Simulation summary

With SevenNet-0 (machine-learned potential), we obtain for trigonal NaLiSO (P3m1) a mean atomic volume of 16.4 Å3/atom. Calculations on monoclinic HfSnO4 (P2_1/m) with DFT-PBEsol yield a directional harmonic mean hole mass ⟨1/mh*⟩⁻¹ of 1.847 m₀. Calculations on a freestanding sheet of GeSb2Se4 (-0.75% biaxial strain in its plane) with rev-vdW-DF2 (remark: doubtful) yield an ionization energy of 5.01 eV. Calculations on hexagonal aluminum nitride (P6_3/mmc) (started as NiAs type) with PET-OMat-S (machine-learned potential) yield a total energy per atom referenced to the wurtzite (B4) structure of 333.9 meV atom⁻¹. Calculations on monoclinic Sn2GeSi3N8 (Pm) with DFT-PBE yield a unit cell dimension a of 8.100 Å, a unit-cell edge length b of 3.110 Å, a cell parameter along the c axis of 8.175 Å, a volumetric mass density of 4.655 g/cm^3, a mean NN distance of 1.800 Å and a ∠(a, c) of the conventional cell of 118.7 deg. Calculations on monoclinic Co3PdGeSi3 (Pm) (on the lattice of Pt3PdGeSi3) with DFT-PBEsol yield a density of states N(E) averaged over approximately EF ± 0.2 eV of 0.511 states/eV per atom. Calculations on trigonal In2GaAlN4 (P3m1) with HSE06@PBE yield a calculated Eg^dir of 1.535 eV. With revPBE, we obtain for monoclinic CoAu2Ag (C2/m) (+1.6% uniaxial strain along [100], other dimensions held) a total magnetic moment per atom of 0.45 μB/atom. Calculations on orthorhombic BaCaTi2O6 (Amm2) with DFT-PBEsol yield a lowest zone-center optical phonon frequency (negative if imaginary) of -36.79 1/cm, a mean electronic dielectric constant ε∞ of 5.949 and a static refractive index n(0) averaged over directions of 2.439. With PET-OMat-S (machine-learned potential), we obtain for TiSi3C4 (P3m1) a lowest zone-center optical phonon frequency (negative if imaginary) of 115.7 1/cm. Calculations on monoclinic Pt2GeSi (P2_1/m) (+3% biaxial strain in the (010) plane) with SevenNet-0 (machine-learned potential) yield a strain energy of 6.134 meV atom⁻¹ and an avg. in-plane stress (+ = tension) of 2.175 GPa. As measured, CsCl (Pm-3m) has a band gap of 8.2 eV. With GW (G₀W₀@LDA), we obtain for cubic cesium chloride (Pm-3m) a calculated Eg of 7.79 eV.